DFT results

- tetragonal Ag1 Au1 Br3 Cl2 Cs3 (No. 107): GGA-PBEsol (remark: doubtful: the cell and its end members may not have kept one structure) energy of mixing from Cs3Ag2Cl2Br3 and Cs3Au2Cl2Br3 in the I4/mmm structure 0.680 meV/atom